At the DFT (PBE) level, CuCo2AlO4 (space group C2/m) shows an electronic density of states near the Fermi level (within about 0.2 eV) of 0.301 states/eV per atom.